Simulation summary

Calculations on BaYCuFeO5 (P4mm) with r2SCAN+U yield a volume of 13 Å³/atom.
Calculations on Y2Tc2O7 (Fd-3m) with DFT (r2SCAN) yield a net moment per magnetic atom with spins free to turn of 0.00 μB.